Simulation summary

* AgAlSi (space group P4/nmm): PET-OMAD-S (machine-learned potential) elastic stiffness constant C$_{11}$ 115.0 GPa, elastic stiffness constant C$_{12}$ 69.28 GPa, elastic stiffness constant C$_{13}$ 65.96 GPa, elastic stiffness constant C$_{33}$ 144.3 GPa, elastic stiffness constant C$_{44}$ -9.68 GPa
* NbCu (space group P6$_{3}$/mmc): PET-OMAD-S (machine-learned potential) elastic stiffness constant C$_{11}$ 156.8 GPa, elastic stiffness constant C$_{12}$ 176.7 GPa, elastic stiffness constant C$_{13}$ 140.4 GPa, elastic stiffness constant C$_{33}$ 191.2 GPa, elastic stiffness constant C$_{44}$ 71.40 GPa